We ran DFT-PBEsol on AlSiO3 (P-31m) and found that its Debye temperature (elastic) is 793.7 K.

When ordered Cd0.375Zn0.625S0.75Te0.25 (P3m1) is calculated with SevenNet-0+D3(BJ) (machine-learned potential), the bulk modulus B is 62 GPa.

When Hg2ZnS3 (P-3m1) is calculated with PET-OMAD-S (machine-learned potential), the E_f is -0.21 eV atom⁻¹.

Measurements on unstrained ZnSiP2 (chalcopyrite, I-42d) find a smallest direct gap of 2.96 eV (298 K, at Gamma). We ran LMBJ on zinc silicon diphosphide (Aem2) (in the ZnGeP2 lattice) and found that its calculated lowest direct bandgap is 0.856 eV.

When AuFeTi4 (P4/mmm) is calculated with DFT-r2SCAN, the E_f is -0.25 eV atom⁻¹.

When SrTiIrAl (F-43m) is calculated with B1WC, the minimum optical phonon frequency ω_min at the Γ point (imaginary modes negative) is 126.1 cm⁻¹.

We ran DFT-HSE06 on ZnPt4Fe (P4/mmm) and found that its E_f is -0.48 eV atom⁻¹.

When HfTiRh6 (P4/mmm) (-2.4% biaxial strain in the (001) plane) is calculated with DFT-r2SCAN, the V/N is 14.2 Å³ per atom.